formula & space group & method & heat of formation [eV per atom] & measured \\
\hline
double perovskite La2ZnRhO6 & - & DFT (r2SCAN) & -2.51 & - \\
tetragonal Zr2TiO6 & P42/mnm, tetragonal & DFT (r2SCAN) & -3.55 & - \\
Sr3As4O12 & Im-3m & DFT (r2SCAN) & -1.81 & - \\
defect chalcopyrite HgIn2Te4 & I-4 & DFT (r2SCAN) & -0.41 & - \\
tetragonal Mg6ZnMnO8 & P4/mmm, tetragonal & r²SCAN+U & -2.72 & - \\
half-Heusler FeNiSb & - & DFT (r2SCAN) & -0.06 & - \\
Li2O & Fm-3m & DFT (r2SCAN) & -1.98 & formation enthalpy = -143.1 kcal/mol, or -2.068 eV/atom (298.15 K) \\
tetragonal CsTlMnCl4 & P4/nmm, tetragonal & r²SCAN+U+rVV10 & -1.72 & - \\
orthorhombic Cd4Se3S & Pmn21, orthorhombic & DFT (r2SCAN) & -0.77 & - \\
tetragonal FeCo2 & P4/mmm, tetragonal & DFT (r2SCAN) & -0.14 & - \\
hexagonal NaCaIn4 & P-6m2, hexagonal & DFT (r2SCAN) & -0.42 & - \\
orthorhombic Zn2BeO3 & Imm2, orthorhombic & hybrid DFT (HSE06) & -1.91 & - \\
NbWSe4 & P-6m2 & rev-vdW-DF2 & -0.70 & - \\
rhombohedral RbTbSe2 & R-3m, rhombohedral & DFT (r2SCAN) & -2.04 & - \\
orthorhombic Ga2VO4 & Imma, orthorhombic & DFT (r2SCAN) & -2.14 & - \\
orthorhombic MgCoZn & Imma, orthorhombic & DFT (r2SCAN) & -0.09 & - \\
bixbyite In2O3 & - & r²SCANh & -1.85 & formation enthalpy = -927.4 kJ/mol (298 K) \\
Ge2Se3 & R-3m & DFT (r2SCAN) & -0.18 & - \\
orthorhombic Mg3HgO4 & Pmn21, orthorhombic & DFT (r2SCAN) & -2.20 & - \\
NaGeSbTe3 & P3m1 & r²SCAN+rVV10 & -0.36 & - \\
monoclinic Li2Er2B2SeO10 & P21/c, monoclinic & DFT (r2SCAN) & -2.55 & - \\
Nd4HgS2 & R-3m & DFT (r2SCAN) & -1.42 & - \\
tetragonal LiFeP & P4/nmm, tetragonal & rev-vdW-DF2 & -0.68 & - \\
monoclinic Pt7Ag4 & C2/m, monoclinic & DFT (r2SCAN) & -0.03 & - \\